Task: estimate the SOGGA result for Ni6Co8AlRu (space group I4/mmm) (remark: doubtful: it includes the strain energy of another functional's geometry).
Answer: energy of mixing from Ni3Co4Al and Ni3Co4Ru in the P4/mmm structure -9.430 meV/atom